Calculated properties

formula  symmetry  theory  result
CrV2O6  P42/mnm  r2SCAN+U  calculated band gap 0.00 eV
KCeSiS4  #11  r2SCAN+rVV10  gap slope with pressure -19.5 meV/GPa; calculated gap slope with log volume 0.55 eV; calculated least direct gap slope with log volume 0.56 eV; log moment slope with log volume 0.04; hydrostatic bulk modulus 27.9 GPa
Ag3Au12Zn  #123  r2SCAN  mean Bader basin volume (Ag) 15.2 Å³; mean Bader basin volume (Au) 18.2 Å³; mean Bader basin volume (Zn) 11.5 Å³
CsSc3F10  Pmma  r2SCAN  distance to the next valence band 0.00 eV
Y4Pd2InGe4  #12  r2SCAN  absorption of a small sphere in water (400 to 700 nm) 13 μm²/μm³; absorption of a small sphere in water (700 to 1350 nm) 4.4 μm²/μm³
Pt2NbGe  #51  r2SCAN  plasma frequency 4.30 eV; rms Fermi velocity 4.51 ×10⁵ m/s; resistivity times mean free path 13.4 ×10⁻¹⁶ Ω m²; lowest plasma frequency 3.39 eV; highest plasma frequency 4.97 eV; resistivity times mean free path along best axis 10.0 ×10⁻¹⁶ Ω m²
C22H16N2O  P1  r2SCAN+rVV10  mean Bader basin volume (C) 10.5 Å³; mean Bader basin volume (H) 6.6 Å³; mean Bader basin volume (O) 19.5 Å³; mean Bader basin volume (N) 10.0 Å³
Cs3LaTm2Se6  C2/m  r2SCAN+rVV10  hole mass (along a) 0.64 m_e; hole mass (along b) 0.65 m_e; hole mass (normal to the ab plane) 4.2 m_e
La3RuAg2  #10  r2SCAN  formation energy -0.25 eV per atom
Rb2BaNp2S7  I4/mmm  r2SCAN+rVV10  calculated band gap 0.43 eV
Sr2AuZn2  C2/m  r2SCAN  plasma frequency 3.26 eV; rms Fermi velocity 4.45 ×10⁵ m/s; resistivity times mean free path 23.0 ×10⁻¹⁶ Ω m²; lowest plasma frequency 2.41 eV; highest plasma frequency 3.82 eV; resistivity times mean free path along best axis 16.8 ×10⁻¹⁶ Ω m²
NiP4  P21/c  r2SCAN  bulk modulus 99 GPa
Pd6Si  Cmcm  r2SCAN  states at the Fermi level per eV per atom of its element (Pd 4d) 0.39; states at the Fermi level per eV per atom of its element (Si 3p) 0.19
dysprosium monoantimonide  #225  r2SCAN+rVV10  formation energy -1.39 eV per atom
Ag7SiF12  #148  r2SCAN  states at the Fermi level 0.23 per eV per atom
BaInGe  #194  r2SCAN  electrons per atom (filled shells, Ba 5p) 6.0; band centre from the Fermi level (filled shells, Ba 5p) -13.89 eV; electrons per atom (filled shells, In 5s) 1.3; band centre from the Fermi level (filled shells, In 5s) -5.77 eV; electrons per atom (filled shells, In 5p) 2.3; band centre from the Fermi level (filled shells, In 5p) -2.79 eV
Au2Zn2In  P4/mbm  r2SCAN  states at Fermi level with spin-orbit coupling 0.29 per eV per atom
Ag2Ti4O9  #12  r2SCAN  electron density of states mass 5.8 m_e; effective density of conduction states at 300 K 3.5e+20 per cm³; distance to the next conduction band 0.16 eV; hole mass 3.6 m_e; hole density of states mass 6.5 m_e; effective density of valence states at 300 K 4.1e+20 per cm³
KCeGaS4  #11  r2SCAN+rVV10  formation energy -1.52 eV per atom
CsFeScF6  #5  HSE06  calculated band gap 4.09 eV
Ba2TbNbO6  #87  r2SCAN  distance to the next valence band 0.00 eV
Ba2Pd6InBi  #12  r2SCAN  volume 24.5 Å³ per atom
BiRhTe  #198  r2SCAN  field gradient Vzz (Te) 4.40 ×10²¹ V/m²; field gradient's asymmetry (Te) 0.00
KBa4Bi3O  #140  r2SCAN+rVV10  mean Bader charge (K) 0.72 e; mean Bader charge (Ba) 1.30 e; mean Bader charge (Bi) -1.49 e; mean Bader charge (O) -1.45 e